First-principles data

substitutional germanium on an ruthenium site in a-Ru₈₀P₂₀, site-averaged by DFT-r2SCAN (remark: not checked against measurements; a learned potential made the glass) → substitution energy (against bulk Ge and bulk Ru) -0.42 eV
substitutional Sb at the Ni site 4.3 Å below the Al-terminated NiAl(100) surface by r2SCAN+rVV10 on rescaled rev-vdW-DF2 geometries (remark: the same calculation in rev-vdW-DF2 missed its lab check on pure metals; the clean slab may be magnetic) → substitution energy (Sb taken from gaseous SbH3 minus 3/2 H2, Ni returned to ferromagnetic solid Ni) 2.96 eV
TiN(100) with Ti in place of one N atom 4.3 Å below the surface, Ti displaced from the lattice site after relaxation by rev-vdW-DF2 (remark: this method missed its lab check on pure metals; run without spin, though it may be magnetic) → substitution energy (Ti taken from solid Ti, N returned to gaseous NH3 minus 3/2 H2) 8.70 eV
Ni(100) (FM state) with Pt on one Ni site 5.2 Å deep by rev-vdW-DF2 (remark: this method missed its lab check on pure metals) → substitution energy (Pt taken from solid Pt, Ni returned to ferromagnetic solid Ni) -0.13 eV
Rh in place of one Si atom 2.6 Å below the Si/Ti-terminated Ti5Si3(0001) surface by BEEF-vdW on rescaled rev-vdW-DF2 geometries (remark: the same calculation in rev-vdW-DF2 missed its lab check on pure metals) → substitution energy (Rh taken from solid Rh, Si returned to solid Si) 0.84 eV, segregation energy (from the like site 5.1 Å deep, negative if this site is favored) -0.35 eV
N-terminated (101̄1) surface of epsilon-phase TaN containing one Mo-on-Ta point defect at a depth of 3.3 Å by r2SCAN+rVV10 on rescaled rev-vdW-DF2 geometries (remark: the same calculation in rev-vdW-DF2 missed its lab check on pure metals) → substitution energy (Mo taken from solid Mo, Ta returned to solid Ta) 1.34 eV
single Mg dopant replacing a host atom 0.7 Å under the Mo(111) surface by RPBE on rescaled rev-vdW-DF2 geometries (remark: the same calculation in rev-vdW-DF2 missed its lab check on pure metals) → substitution energy (Mg taken from solid Mg, Mo returned to solid Mo) 0.57 eV, segregation energy (from the like site 5.2 Å deep, negative if this site is favored) -0.73 eV
substitutional boron on an ruthenium site in a-Ru₅₀Zr₅₀, site-averaged by RPBE on r2SCAN geometries (remark: not checked against measurements; a learned potential made the glass) → substitution energy (against bulk B and bulk Ru) 0.35 eV
Y on Ru's site in amorphous Ru37Ta37N26, mean over sites by DFT-r2SCAN (remark: not checked against measurements; a learned potential made the glass; only 2 sites gave a value) → substitution energy (against bulk Y and bulk Ru) 0.62 eV
substitutional yttrium on an tantalum site in a-TaC, site-averaged by PBEsol on r2SCAN geometries (remark: not checked against measurements; a learned potential made the glass) → substitution energy (against bulk Y and bulk Ta) 0.06 eV
Pd in place of one Si atom 0.5 Å below the Si-terminated tetragonal WSi2(112) surface by BEEF-vdW on rescaled rev-vdW-DF2 geometries (remark: the same calculation in rev-vdW-DF2 missed its lab check on pure metals) → substitution energy (Pd taken from solid Pd, Si returned to solid Si) -0.38 eV, segregation energy (from the like site 4.4 Å deep, negative if this site is favored) -2.48 eV
Rh substituting for one Mo atom at a depth of 1.7 Å in Si-terminated hexagonal MoSi₂(101̄1) by RPBE on rescaled rev-vdW-DF2 geometries (remark: the same calculation in rev-vdW-DF2 missed its lab check on pure metals) → substitution energy (Rh taken from solid Rh, Mo returned to solid Mo) -0.14 eV, segregation energy (from the like site 4.6 Å deep, negative if this site is favored) -0.47 eV